First-principles data

Calculations on Zr2RhGa3 (space group Cm) with r²SCAN yield an interband ε2 (0.5 eV) of 79, an interband ε2 (0.75 eV) of 43, an interband ε2 (1 eV) of 34, an interband ε2 (1.25 eV) of 25, an interband ε2 (1.5 eV) of 22 and an interband ε2 (2 eV) of 18.
Calculations on Tb2Co2I (space group P63/mmc) with r²SCAN yield an interband ε2 (0.5 eV) of 36, an interband ε2 (0.75 eV) of 19, an interband ε2 (1 eV) of 13, an interband ε2 (1.25 eV) of 14, an interband ε2 (1.5 eV) of 14 and an interband ε2 (2 eV) of 14.
Calculations on La2Pd4InAl (space group P-3m1) with r²SCAN yield an interband ε2 (0.5 eV) of 75, an interband ε2 (0.75 eV) of 39, an interband ε2 (1 eV) of 21, an interband ε2 (1.25 eV) of 13, an interband ε2 (1.5 eV) of 11 and an interband ε2 (2 eV) of 8.1.
Calculations on CrNi6Cu (space group P4/mmm) with r²SCAN yield an interband ε2 (0.5 eV) of 98, an interband ε2 (0.75 eV) of 94, an interband ε2 (1 eV) of 60, an interband ε2 (1.25 eV) of 56, an interband ε2 (1.5 eV) of 51 and an interband ε2 (2 eV) of 29.
With r²SCAN, we obtain for Ca3TiTa3N8 (space group R-3m) an interband ε2 (3 eV) of 9.3 and an interband ε2 (5 eV) of 4.7.
Calculations on Sc4OsCd3 (space group P4/mmm) with r²SCAN yield an interband ε2 (0.5 eV) of 36, an interband ε2 (0.75 eV) of 14, an interband ε2 (1 eV) of 12, an interband ε2 (1.25 eV) of 11, an interband ε2 (1.5 eV) of 13 and an interband ε2 (2 eV) of 17.
Calculations on Y3Sc3ReTe2 (space group P-62m) with r²SCAN yield an interband ε2 (3 eV) of 11 and an interband ε2 (5 eV) of 9.3.
Calculations on Zr6CoRh2 (space group Amm2) with r²SCAN yield an interband ε2 (3 eV) of 17 and an interband ε2 (5 eV) of 11.
With r²SCAN, we obtain for CaMgPd2Ga2 (space group P-3m1) an interband ε2 (3 eV) of 5.7 and an interband ε2 (5 eV) of 5.8.
Calculations on Ta2CrMn (space group Fm-3m) with r²SCAN yield an interband ε2 (3 eV) of 27 and an interband ε2 (5 eV) of 15.
Calculations on Mg3IrAg2In3 (space group P-62m) with r²SCAN yield an interband ε2 (0.5 eV) of 64, an interband ε2 (0.75 eV) of 69, an interband ε2 (1 eV) of 54, an interband ε2 (1.25 eV) of 53, an interband ε2 (1.5 eV) of 45 and an interband ε2 (2 eV) of 23.
With r²SCAN, we obtain for MgPt5Au2 (space group I4/mmm) an interband ε2 (0.5 eV) of 94, an interband ε2 (0.75 eV) of 82, an interband ε2 (1 eV) of 68, an interband ε2 (1.25 eV) of 52, an interband ε2 (1.5 eV) of 40 and an interband ε2 (2 eV) of 25.